a shorted capacitor of polar (Pca21) Hf0.5Zr0.5O2 (111) between Pt(111) electrodes, 6 cation planes thick, ordered alloy, fcc Pt strained to fit the film, abrupt single-domain model, polarization counted from cubic fluorite, with Ta in place of all the outermost cations and 1/2 O added for each outermost cation at its top interface, at the bottom electrode
functional: PBEsol with a finer k-mesh on r²SCAN+rVV10 geometries
remark: the same calculation in r2SCAN+rVV10 missed its lab check; an electrode reconstructed; includes any change in the interface's bonding
n-type Schottky barrier for P away from the electrode relative to P toward it: -0.06 eV

4H-silicon carbide, defect pair of aluminum incorporated on the silicon sublattice and scandium incorporated on the silicon sublattice, 4H, charge state -1, S = 1/2, hexagonal and quasi-cubic Si sites, approximately Cs symmetry
functional: PBEsol on HSE06 geometries
total aluminum spin population: 0.01 electrons
total carbon spin population: 0.84 electrons
total scandium spin population: 0.10 electrons
total silicon spin population: 0.06 electrons

Ru(acac)3* ⟶ Ru(acac)2* + acac* over Ru(10-15) at an acac precoverage of 1.2 nm⁻², 1.69 nm² cell, acac: acetylacetonate
functional: harmonic transition-state theory on optB88-vdW//rev-vdW-DF2
remark: the same calculation in rev-vdW-DF2 missed its lab check on clean surfaces' barriers; the barrier may be far too high, as the path may not begin at the reactant's lowest pose; may be too fast, as any rise to the separated fragments isn't counted
lg(k_fwd/s⁻¹) at 200 °C: 8.8
lg(k_fwd/s⁻¹) at 300 °C: 9.7
lg(k_fwd/s⁻¹) at 400 °C: 10.3
log10 of the reactive sticking coefficient at 300 °C, neglecting site blocking by the layer: 0.0

CuAu-I ordered InGaAs2 [P-4m2], Ti on Ga's site, net spin 0 μB at charge +1 and 1 μB at charge 0
functional: DFT-HSE06
remark: such barriers missed their lab check, and real ones can be far lower
height of the crossing point above the initial-state minimum in the configuration coordinate diagram, electron capture at q = +1: 0.13 eV
Eb (Marcus), electron capture, q = +1: 0.13 eV
ΔEb for hole capture, q = 0 (classical, from potential energy curves along the configuration coordinate): 0.00 eV
Marcus barrier for hole capture in charge state 0: 0.00 eV

amorphous InGaZnO4 with a surface OH density of 6.9 nm⁻², band of the Zn-O stretch of O bonded to Ga, In and Zn (mixed with the In-O stretch of O bonded to Ga, In and Zn; skeletal bend at Ga bonded to five O; one mode per cell) at the reacting site before the step O-H* + O-ZnEt* → (O)2Zn* + C2H6 (earlier: ZnEt2 binds at O-H and loses Et as C2H6), 1.2 nm² surface cell
functional: r²SCAN+rVV10
remark: such values missed their lab check in r2SCAN+rVV10; one small patch, and a learned potential made the glass
harm. freq.: 700 cm⁻¹
harmonic frequency ω of the deuterated analog (D for H): 697 cm⁻¹

gaseous AlH2(SH), name: dihydrido(sulfanyl)aluminium
functional: binary-encounter-Bethe (BEB) theory on G0W0 levels//ωB97X-D3(BJ)
remark: not checked against measurements
ionization rate constant Kiz for Maxwellian electrons at Te = 2 eV: 2.6e-16 m³/s
ionization rate constant Kiz for Maxwellian electrons at Te = 3 eV: 2.2e-15 m³/s
ionization rate constant Kiz for Maxwellian electrons at Te = 5 eV: 1.4e-14 m³/s
ionization rate constant Kiz for Maxwellian electrons at Te = 10 eV: 6.9e-14 m³/s

diamond cubic silicon, defect pair of a lattice vacancy and an interstitial lithium atom, q = +1, S = 1, approx. C3v
functional: r²SCAN on HSE06 geometries
total lithium spin population: 0.29 electrons
total silicon spin population: 1.71 electrons

amorphous In-Zn-O with In:Zn = 2:1, 20 non-hydroxyl O atoms (those within 4 Å of the defect) at an O vacancy holding two H (charge +2; as one H on metal and a hydroxyl; the missing O was bonded to 4 In; nearest metals In at 2.1 Å, In at 2.3 Å, In at 2.3 Å, In at 2.7 Å and Zn at 3.7 Å)
functional: DFT-r2SCAN
remark: not checked against measurements; a learned potential made the glass; without the cell's charged background, about 0.2 eV higher per unit of positive charge
initial-state ⟨EB(defect) − EB(no defect)⟩ for the O 1s level of the same atoms: 0.12 eV

zinc-blende gallium arsenide, defect pair of copper incorporated on the gallium sublattice and selenium incorporated on the arsenic sublattice, minimum-energy configuration at every charge state
functional: DD-r²SCAN
relaxation volume for q = -1, EF at the VBM: -3.3 Å3
relaxation volume at charge -1, Fermi level at the bottom of the conduction band: -21.6 Å3
linear strain dependence of the formation energy under in-plane biaxial tension on (001), defect charge -1, Fermi level pinned at the valence band edge: 18 meV/%
lowest slope of formation energy vs. tensile strain among defect orientations, uniaxial stress along [110], charge -1, Fermi level at the valence band maximum: 6 meV/%
max. dE_f/dε over orientations (uniaxial stress ∥ [110], tensile ε > 0, q = -1, EF = E_VBM): 11 meV/%

antipolar orthorhombic (Pbca) ZrO2 with Gd on 12.5% of the cation sites and compensating vacancies on 3.12% of the O sites, clamped to the polar phase's (111) plane at +2% biaxial strain, in its own lowest orientation, one quasi-random Zr28Gd4O62 cell
functional: DFT (LDA)
remark: not checked against measurements
pseudocubic short-axis length: 5.091 angstrom
second-longest pseudocubic lattice parameter: 5.144 angstrom
largest of the three pseudocubic cell lengths: 5.244 angstrom

corundum (alumina), defect pair of gallium incorporated on the aluminum sublattice and lanthanum incorporated on the aluminum sublattice, q = -1, S = 1/2, approximately C1 symmetry
functional: r²SCAN on HSE06 geometries
remark: this charge is never the stable one
total aluminum spin population: 0.03 electrons
total gallium spin population: 0.44 electrons
total lanthanum spin population: 0.00 electrons
total oxygen spin population: 0.53 electrons

h-boron nitride [P6_3/mmc], defect pair of aluminum incorporated on the boron sublattice and a boron antisite on the nitrogen site, at the measured lattice, charge 0, atom: N with 2 B at 1.42 to 1.43 Å and 1 Al at 1.80 Å, 1.8 Å from the defect
functional: HSE06 ΔSCF on r²SCAN geometries
remark: such values missed their lab check
N 1s core-level binding energy shift from the defect-free crystal: -1.16 eV

beta-silicon nitride, defect pair of boron incorporated on the silicon sublattice and a vacancy on the nitrogen sublattice, N site with Si coordination number 3 and average bond distance 1.73 Å, supercell moment 1 μB for charge -1, 0 μB for charge -2
functional: DFT-HSE06
remark: one charge is never the lowest (negative U); the pair isn't bound at some charges; one vibration describes it poorly; such barriers missed their lab check, and real ones can be far lower
height of the crossing point above the initial-state minimum in the configuration coordinate diagram, electron capture at q = -1: 0.35 eV
Eb (Marcus), electron capture, q = -1: 0.05 eV
Marcus barrier for hole capture in charge state -2: 0.93 eV

amorphous-phase HfOF2, ligand transfer F* + BCl3 → Cl* + BFCl2, which hands Cl to a top Hf atom (originally bonded to 6 F), 1.39 nm² supercell
functional: RPBE//r²SCAN+rVV10
remark: not checked against measurements; one site of one small amorphous model
ΔE of the deepest bound state found vs. the separated reactants: -0.02 eV
ΔE (most strongly bound state found → separated products): -0.22 eV

(Ga, P) co-doped monoclinic Hf0.5Zr0.5O2 (P21/c) with 6.25% Ga and 6.25% P on the cation sites, zero external stress, random alloy modelled by one Hf14Zr14Ga2P2O64 SQS
functional: DFT-PBEsol
remark: not checked against measurements
energy difference from the polar Pca2_1 phase, E − E(Pca2_1): -59.6 meV per formula unit

HfZrO4 [Pc], C on O's site next to Sr on Hf's site, an ordered alloy, in its lowest form at each charge
functional: DFT-HSE06
remark: not checked against measurements
relaxation volume for q = -2, EF at the VBM: 18.1 Å3
relaxation volume at charge -2, Fermi level at the bottom of the conduction band: 14.6 Å3
linear strain dependence of the formation energy under in-plane biaxial tension on (001), defect charge -2, Fermi level pinned at the valence band edge: -212 meV/%
slope of defect formation energy vs. tensile strain, uniaxial stress along [100], charge -2, Fermi level at the valence band edge: -69 meV/%

MoI4* + Si* → MoI3* + SiI* on Si-terminated Mo3Si(110) with a Si precoverage of 8.9 per nm², supercell area of 1.35 nm²
functional: r²SCAN+rVV10//rev-vdW-DF2
remark: the same calculation in rev-vdW-DF2 missed its lab check on clean surfaces' barriers; the clean surface's value is doubtful
change in transition-state energy from the clean surface, with both energies relative to the gas: 1.58 eV

Ti substituting for Ni at the coincidence interface of NiAl(110) with bcc Ta(110), 1 solute per 0.70 nm², 2:3 surface unit cell match, twist angle 0°, Ta strain 0.1% and 0.1%
functional: DFT-r2SCAN
remark: not checked against measurements; an idealized interface, with no sites tried inside the Ta; the conductor would break within itself first
surface segregation energy of a substitutional solute from bulk NiAl onto the NiAl fracture surface (< 0 when bound): -0.95 eV

amorphous In-Zn-O with In:Zn = 1:1, O atom (bonded to 3 In and 1 Zn; 3.50 Å from the defect) at an O vacancy holding two H (charge +2; as one H on metal and a hydroxyl; the missing O was bonded to 3 In and 1 Zn; nearest metals Zn at 1.8 Å, In at 2.2 Å, In at 2.3 Å, In at 2.8 Å and In at 3.0 Å)
functional: HSE06 on r²SCAN geometries
remark: such values missed their lab check; a learned potential made the glass
nuclear quadrupole coupling constant C_Q of ¹⁷O: 3.30 MHz

gaseous In(OAc), name: (acetato)indium
functional: binary-encounter-Bethe (BEB) theory on G0W0 levels//ωB97X-D3(BJ)
remark: not checked against measurements
total ionisation cross section σ_ion for 10 eV electrons: 0.145 Å²
total ionisation cross section σ_ion for 12 eV electrons: 0.659 Å²
total ionisation cross section σ_ion for 15 eV electrons: 1.80 Å²
total ionisation cross section σ_ion for 20 eV electrons: 4.21 Å²
total ionisation cross section σ_ion for 30 eV electrons: 7.81 Å²
total ionisation cross section σ_ion for 50 eV electrons: 11.3 Å²

amorphous InGaZnO_x (In/Ga/Zn molar ratio 2/3/1), Zn atom (bonded to 5 O; 2.48 Å from the defect) at interstitial H (charge +1; as a hydroxyl; nearest metals Zn at 2.5 Å, In at 2.7 Å, Zn at 2.7 Å, In at 2.8 Å and Ga at 3.1 Å)
functional: LAK on r²SCAN geometries
remark: such values missed their lab check; a learned potential made the glass; includes a lasting rearrangement of the glass
⁶⁷Zn quadrupole coupling C_Q (eQV_zz/h): 12.3 MHz

Co substituting for Al at the Σ5 (210)[001] symmetric tilt grain boundary in NiAl with the CsCl structure, solute concentration at the boundary of 1 atom/0.73 nm²
functional: RPBE
remark: not checked against measurements
min E_seg vs. substitutional solute in bulk NiAl (E_seg < 0: segregation favored): -0.39 eV

P-4m2 phase of InAlP2 with tin substituted for 6.25% of its aluminum atoms (6.8×10²⁰ dopants per cm³), atomically ordered alloy, neutral dopants on a regular lattice, r2SCAN cell of the dopant-free crystal, SOC off
functional: TASK on r²SCAN geometries
remark: not checked against measurements
calculated mean position of the majority-spin Sn s level in the band gap with respect to the valence band top: 2.07 eV
calculated E − EV at the bottom of the majority-spin Sn s gap level: 1.96 eV
calculated E_top of the majority-spin Sn s gap level − E_VBM: 2.15 eV
percent occupancy of the majority-spin Sn s level in the forbidden gap: 100 %
majority-spin Sn s gap-level weight on Sn: 29 %

S vacancy decorated with 2 H atoms in the interfacial region of amorphous Al2O3 on monolayer MoS2, 1.5 Å from interface 1, on the MoS2 monolayer side
functional: HISS
remark: one site in one model; a broken-symmetry spin state; not checked against measurements
total energy gain from adding 2 free H atoms, charge state -1 throughout: 5.42 eV